Computed values

Within MACE-MPA-0 (machine-learned potential), Sn2ZnLaSi (space group No. 107) is found to have an elastic constant C11 of 70.74 GPa, an elastic constant C12 of 53.56 GPa, an elastic constant C13 of 51.52 GPa, an elastic constant C33 of 72.59 GPa and an elastic constant C44 of 8.45 GPa.